| Formula | Symmetry | Method | Remark | Largest atomic moment [μB] | Magnetisation [T] | Lead of parallel spins over the best other order [meV per magnetic atom] |
|---|---|---|---|---|---|---|
| LiEuCl₃ | Pnma | r²SCAN | the magnetic order is undecided | 6.88 | 0.73 | 0.0 |
| MgMnO2(OH)2 | Fdd2 | PBE+U | - | 2.88 | 0.54 | 9 |